Calculated properties

Formula; Symmetry; Case; Theory; Remark; Result
zinc-blende carborundum; -; Ti(i) center, +4 charge state, 1 × 10²⁰ defects per cm³, excluding phonon scattering by free carriers; PBEsol (partly with r²SCAN force constants) + T-matrix and Boltzmann transport; "the same calculation in r2SCAN missed its lab check on dopants that give free carriers; the defect's scattering is probably a little low; may not be converged in the phonon mesh; from a small supercell, whose images affect the defect strongly"; "suppression of the phonon thermal conductivity at 300 K 57 %; excess thermal resistivity at 300 K 2.7 m K/kW"
rutile stannic oxide; P4₂/mnm, tetragonal; substitutional erbium on the tin site, defects of charge -1 at 1×10²⁰ cm⁻³, no scattering by free electrons or holes, mean over crystal directions; PBEsol (partly with r²SCAN force constants) + T-matrix and Boltzmann transport; "the same calculation in r2SCAN missed its lab check on dopants that give free carriers; the defect's scattering is probably a little low"; "suppression of the phonon thermal conductivity at 300 K 22 %; excess thermal resistivity at 300 K 7.5 m K/kW"
aluminium antimonide; F-43m; Si(Al) center, +1 charge state, 1 × 10²⁰ defects per cm³, excluding phonon scattering by free carriers; HSE06 (partly with r²SCAN force constants) + T-matrix and Boltzmann transport; "the same calculation in r2SCAN missed its lab check on dopants that give free carriers; the defect's scattering is probably a little low"; "suppression of the phonon thermal conductivity at 300 K 26 %; excess thermal resistivity at 300 K 5.0 m K/kW"
zinc-blende aluminum monophosphide; -; Sn(Al) center, +1 charge state, 1 × 10²⁰ defects per cm³, excluding phonon scattering by free carriers; HSE06 (partly with r²SCAN force constants) + T-matrix and Boltzmann transport; "the same calculation in r2SCAN missed its lab check on dopants that give free carriers; the defect's scattering is probably a little low"; "suppression of the phonon thermal conductivity at 300 K 56 %; excess thermal resistivity at 300 K 12 m K/kW"
cubic boron nitride; -; As(i) center, -1 charge state, 1 × 10²⁰ defects per cm³, excluding phonon scattering by free carriers; HSE06 (partly with r²SCAN force constants) + T-matrix and Boltzmann transport; "the same calculation in r2SCAN missed its lab check on dopants that give free carriers; the defect's scattering is probably a little low; from a small supercell, whose images affect the defect strongly"; "suppression of the phonon thermal conductivity at 300 K 70 %; excess thermal resistivity at 300 K 2.6 m K/kW"
alpha-beryllium monoxide; -; P(Be) center, defects of charge +3 at 1×10²⁰ cm⁻³, no scattering by free electrons or holes, mean over crystal directions; r²SCAN + T-matrix and Boltzmann transport; "this method missed its lab check on dopants that give free carriers; the defect's scattering is probably a little low"; "suppression of the phonon thermal conductivity at 300 K 60 %; excess thermal resistivity at 300 K 4.2 m K/kW"
ZnInGaO4; R3m; Li on Zn's site, ordered model, charge -1, no free-carrier scattering, 1e20 defects/cm³, averaged over directions; HSE06 (partly with r²SCAN force constants) + T-matrix and Boltzmann transport; "the same calculation in r2SCAN missed its lab check on dopants that give free carriers; the defect's scattering is probably a little low; the real, disordered material conducts heat much less well; probably a little high, from the phonon mesh"; "suppression of the phonon thermal conductivity at 300 K 10 %; excess thermal resistivity at 300 K 4.4 m K/kW"
β-Ga2O3; C2/m; interstitial H, charge +1, no free-carrier scattering, 1e20 defects/cm³, averaged over directions; r²SCAN + T-matrix and Boltzmann transport; "this method missed its lab check on dopants that give free carriers; the defect's scattering is probably a little low; probably a little high, from the phonon mesh"; "suppression of the phonon thermal conductivity at 300 K 6.4 %; excess thermal resistivity at 300 K 3.7 m K/kW"
diamond cubic elemental silicon; Fd-3m; Y(Si) center, q = -1, Y relaxed off-site, no electron–phonon scattering, defect density 1e20 cm⁻³; PBEsol (partly with r²SCAN force constants) + T-matrix and Boltzmann transport; "the same calculation in r2SCAN missed its lab check on dopants that give free carriers; from a small supercell, whose images affect the defect strongly; rough, as it relaxed to another structure than r2SCAN's; that move may be an artifact of one k-point; rough, as its distortion may be an artifact of one k-point"; "suppression of the phonon thermal conductivity at 300 K 71 %; excess thermal resistivity at 300 K 19 m K/kW"
zinc-blende gallium monophosphide; F-43m; O(i) center, electrically neutral, 1x10^20 defects/cc; PBEsol (partly with r²SCAN force constants) + T-matrix and Boltzmann transport; "the same calculation in r2SCAN missed its lab check; rough, as an atom is too loosely held to be harmonic"; "suppression of the phonon thermal conductivity at 300 K 47 %; excess thermal resistivity at 300 K 9.2 m K/kW"
diamond (carbon); -; B(C) center, charge 0, 1 unpaired e⁻, defect conc. 1E20/cm³; PBEsol (partly with r²SCAN force constants) + T-matrix and Boltzmann transport; "the same calculation in r2SCAN missed its lab check; leaves out scattering by the defect's spin or reorientation; the change in the bonds probably reaches beyond the atoms calculated; rough, as its electronic state depends on the k-points; the force constants are rough; sensitive to a small gap between the defect's levels"; "suppression of the phonon thermal conductivity at 300 K 46 %; excess thermal resistivity at 300 K 0.36 m K/kW"
alpha-aluminium oxide; R-3c; Sn(Al) center, defects of charge +1 at 1×10²⁰ cm⁻³, no scattering by free electrons or holes, mean over crystal directions; PBEsol (partly with r²SCAN force constants) + T-matrix and Boltzmann transport; "the same calculation in r2SCAN missed its lab check on dopants that give free carriers; the defect's scattering is probably a little low"; "suppression of the phonon thermal conductivity at 300 K 25 %; excess thermal resistivity at 300 K 9.2 m K/kW"
rock-salt magnesium monoxide; -; P(O) center, -1 charge state, 1 × 10²⁰ defects per cm³, excluding phonon scattering by free carriers; PBEsol (partly with r²SCAN force constants) + T-matrix and Boltzmann transport; "the same calculation in r2SCAN missed its lab check on dopants that give free carriers; the defect's scattering is probably a little low"; "suppression of the phonon thermal conductivity at 300 K 30 %; excess thermal resistivity at 300 K 7.9 m K/kW"
w-aluminium nitride; -; P(Al) center, charge state 0, defect concentration 1×10²⁰ cm⁻³, orientational average; HSE06 (partly with r²SCAN force constants) + T-matrix and Boltzmann transport; the same calculation in r2SCAN missed its lab check; "suppression of the phonon thermal conductivity at 300 K 59 %; excess thermal resistivity at 300 K 4.3 m K/kW"
diamond-cubic germanium; Fd-3m; Mg(Ge) center, -2 charge state, 1 × 10²⁰ defects per cm³, excluding phonon scattering by free carriers; r²SCAN + T-matrix and Boltzmann transport; this method missed its lab check on dopants that give free carriers; "suppression of the phonon thermal conductivity at 300 K 41 %; excess thermal resistivity at 300 K 11 m K/kW"
zinc-blende Ge0.5Si0.5; F-43m; Be(Ge) center, ordered cell, defect charge -2, defect density 1e20 cm⁻³, scattering by free carriers not included; r²SCAN + T-matrix and Boltzmann transport; "this method missed its lab check on dopants that give free carriers; the real, disordered material conducts heat much less well"; "suppression of the phonon thermal conductivity at 300 K 38 %; excess thermal resistivity at 300 K 4.9 m K/kW"
zinc-blende indium monoarsenide; F-43m; Al(In) center, electrically neutral, 1x10^20 defects/cc; PBEsol (partly with r²SCAN force constants) + T-matrix and Boltzmann transport; "the same calculation in r2SCAN missed its lab check; the host's gap nearly or wholly closes in this functional"; "suppression of the phonon thermal conductivity at 300 K 23 %; excess thermal resistivity at 300 K 14 m K/kW"
zinc-blende gallium monoarsenide; F-43m; Na(i) center, +1 charge state, 1 × 10²⁰ defects per cm³, excluding phonon scattering by free carriers; r²SCAN + T-matrix and Boltzmann transport; "this method missed its lab check on dopants that give free carriers; the defect's scattering is probably a little low"; "suppression of the phonon thermal conductivity at 300 K 25 %; excess thermal resistivity at 300 K 7.9 m K/kW"
wurtzite GaN; P63mc; interstitial B, charge +3, no free-carrier scattering, 1e20 defects/cm³, averaged over directions; HSE06 (partly with r²SCAN force constants) + T-matrix and Boltzmann transport; "the same calculation in r2SCAN missed its lab check on dopants that give free carriers; the defect's scattering is probably a little low; from a small supercell, whose images affect the defect strongly"; "suppression of the phonon thermal conductivity at 300 K 71 %; excess thermal resistivity at 300 K 10 m K/kW"
c-boron monoarsenide; -; P(B) center, electrically neutral, 1x10^20 defects/cc; HSE06 (partly with r²SCAN force constants) + T-matrix and Boltzmann transport; "the same calculation in r2SCAN missed its lab check; rough, as its electronic state depends on the k-points; the force constants are rough"; "suppression of the phonon thermal conductivity at 300 K 94 %; excess thermal resistivity at 300 K 9.4 m K/kW"
rutile germanium oxide; -; N(O) center, defects of charge -1 at 1×10²⁰ cm⁻³, no scattering by free electrons or holes, mean over crystal directions; r²SCAN + T-matrix and Boltzmann transport; "this method missed its lab check on dopants that give free carriers; the defect's scattering is probably a little low"; "suppression of the phonon thermal conductivity at 300 K 4.1 %; excess thermal resistivity at 300 K 0.80 m K/kW"
cubic indium monophosphide; F-43m; Sc(In) center, electrically neutral, 1x10^20 defects/cc; PBEsol (partly with r²SCAN force constants) + T-matrix and Boltzmann transport; the same calculation in r2SCAN missed its lab check; "suppression of the phonon thermal conductivity at 300 K 58 %; excess thermal resistivity at 300 K 27 m K/kW"
bixbyite indium sesquioxide; Ia-3; N(O) center, charge state +3, 2 unpaired electrons, off-center N, free-carrier scattering neglected, defect concentration 1 × 10²⁰ cm⁻³; PBEsol (partly with r²SCAN force constants) + T-matrix and Boltzmann transport; "the same calculation in r2SCAN missed its lab check on dopants that give free carriers; the defect's scattering is probably a little low; leaves out scattering by the defect's spin or reorientation; rough, as an atom is too loosely held to be harmonic"; "suppression of the phonon thermal conductivity at 300 K 42 %; excess thermal resistivity at 300 K 56 m K/kW"
β-trisilicon tetranitride; -; Pt(Si) center, 1E20 defects/cm3 of charge -4, Pt relaxes away from the ideal site, no phonon scattering by carriers, direction-averaged; r²SCAN + T-matrix and Boltzmann transport; "this method missed its lab check on dopants that give free carriers; the defect's scattering is probably a little low; this method makes the pure crystal's conductivity far too high; a defect's relative effect may be much too large"; suppression of the phonon thermal conductivity at 300 K 79 %